First-principles data

## low-density amorphous InGaZnO4 (5.53 g/cm³), O atom (neighbours Ga at 1.88 Å (which has 4 O), In at 2.12 Å (5 O), In at 2.18 Å (5 O); 2.89 Å from the defect) at an O vacancy (charge +2; the missing O was bonded to 3 In; nearest metals In at 2.3 Å, In at 2.4 Å, In at 3.0 Å, Ga at 3.5 Å and In at 3.6 Å)
r2SCAN ΔSCF results
remark: not checked against measurements; a learned potential made the glass; includes a lasting rearrangement of the glass; without the cell's charged background, about 0.2 eV higher per unit of positive charge
O 1s core-level binding energy shift relative to the O average in the defect-free film: -0.16 eV

## α-quartz SiO2 [P3221, No. 154], S on the O site adjacent to Mg on the Si site, charge -2, atom: O with 1 Si at 1.56 Å and 1 Mg at 1.89 Å, 1.9 Å from the defect
HSE06 ΔSCF on r2SCAN geometries results
remark: such values missed their lab check
change in oxygen 1s binding energy from its perfect-crystal value: -4.25 eV

## amorphous multicomponent oxide with In, Ga and Zn cations in a mole ratio of 1:2:1, O atom (neighbours Ga at 1.86 Å (which has 4 O), Ga at 1.92 Å (5 O), In at 2.08 Å (6 O); 2.45 Å from the defect) at interstitial H (charge -1; as H on metal; nearest metals Zn at 1.7 Å, Ga at 1.9 Å, Ga at 2.5 Å, Ga at 2.8 Å and Zn at 3.1 Å)
HSE06 ΔSCF on r2SCAN geometries results
remark: not checked against measurements; a learned potential made the glass; usually not the lowest form at this charge; includes a lasting rearrangement of the glass; without the cell's charged background, about 0.2 eV higher per unit of positive charge
O 1s core-level binding energy shift relative to the O average in the defect-free film: -0.30 eV

## SiO2 film on the Si(001) substrate in model 3, O atom (bonded to 2 Si at 1.64 to 1.65 Å with an angle of 141°; 0.4 Å into the Si from the interface) in a stack
HSE06 ΔSCF results
remark: atoms' shifts narrowly missed their lab check; one small model of the interface; includes this model's interface dipole
oxygen 1s binding energy minus its average over the interior of the amorphous SiO2 layer: -1.39 eV